Simulation summary

r²SCAN+U run on Zn₁₁Ni₉Al₂O₂₂(OH)₂ (space group C2/m) finished: formation energy from the elements = -1.6 eV/atom
r²SCAN run on Ho₂InGe₂ (space group P4/mbm), (201) slab finished: work function = 3.9 eV
HSE run on CsSrTaO4 (space group Pnma) finished: computed minimum direct band gap = 5.38 eV
r²SCAN+rVV10 run on tin monophosphide (space group P-3m1), (0001) slab finished: surface energy γ = 0.2 J m⁻²
LDA run on CdI (space group P-3m1), compare: mixture finished: V_0 (LDA) = 34.51 Å3/atom, LDA formation energy = -0.335 eV/atom
r²SCAN+rVV10 run on Ra2Ta2O7 (space group Cmcm) finished: calculated density = 9.34 g/cc, energy of cohesion = 6.85 eV/atom
r²SCAN+rVV10 run on Cd₃₀SnSe₂₁S₁₁ (space group Cm), Ag interstitial (Agᵢ) (remark: may include the filling of a band) finished: interstitial silver binding energy = 0.09 eV
r²SCAN+rVV10 run on BeZnAsI (space group Cc) finished: magnetization M = 0.0 μB per atom
r²SCAN run on Ni₂HfGa (space group Fm-3m), (110) slab, spin-paired calculation finished: work function = 4.1 eV
band alignment (HSE06, as a correction to r²SCAN+rVV10) run on aluminium monotelluride (space group P-6m2), (0001) slab finished: min(CBO, VBO) with respect to rutile TiO₂ (HSE06) = -3.54 eV, hole barrier height from rutile TiO₂ (HSE06) = -3.54 eV, CBO with respect to rutile TiO₂ (HSE06, lowest-energy surface) = 1.38 eV
r²SCAN run on hafnium carbodiimide (space group C2/c) finished: computed band gap E_g = 2.7 eV
r²SCAN+U run on Y7TiGeW7O32 (space group P1) finished: formation energy from the elements = -2.8 eV/atom
r²SCAN run on Y2Sc4WN8 (space group C2/m) finished: average volume per atom = 13 Å3/atom
r²SCAN run on Rh₂CuGa₄ (space group R3m), (11-20) slab finished: surface energy γ = 1.2 J m⁻²
r²SCAN run on TiTa2WP4 (space group Pmm2), (111) surface finished: surface energy γ = 2.2 J m⁻²
r²SCAN run on Ba₁₅V₃₂Sb₂O₈₃(SeO₃)₁₅ (space group P1) finished: calculated density = 4.35 g/cc, ΔE vs. competing phases = 8 meV/atom, energy of cohesion = 5.36 eV/atom